{"compound": "SrLa2In", "space_group": "#225", "method": "PBE+D3(BJ)+SOC", "remark": "doubtful: it includes the strain energy of another functional's geometry", "mixing energy relative to Sr3In and La3In in the Fm-3m structure [meV per atom]": 35.67}